{"compound": "amorphous Al2O3 with 7.2 F per nm²", "system": "surface Al atom (bonded to 4 O and F, and to O of the adsorbate; 1.7 Å below the adsorbate-free surface's top heavy atom) beside intact adsorbed HCOOH, coverage 0.90 per nm²", "method": "r2SCAN+rVV10", "remark": "one small patch, and a learned potential made the glass; the surface is metastable, as it has a lower form", "shortest bond length Al-O [Å]": 1.83, "longest bond length Al-O [Å]": 2.14, "bond length Al-F [Å]": 1.84, "bond length Al-O (to the adsorbate) [Å]": 1.89}